Computed values

substitutional Cu on an In site near the amorphous HfO2/amorphous In3GaZn2O8 interface, 0.6 Å from interface 2 in a-In3GaZn2O8, coordinated by 6 O; TASK (remark: one site in one model; one charge is only metastable; the glass itself may hold the carrier); transition level above valence band of amorphous In3GaZn2O8 (-1/-2): 2.78 eV
N_O + H near the interface of amorphous Al2O3 on amorphous In3GaZn2O8, distance from interface 1 into the amorphous In3GaZn2O8: 6.9 Å; HISS (remark: one site in one model; a metastable level in HSE06; its depth differs with its charge; the same calculation in HSE06 missed its lab check); transition level above valence band of amorphous In3GaZn2O8 (+2/+1): 2.07 eV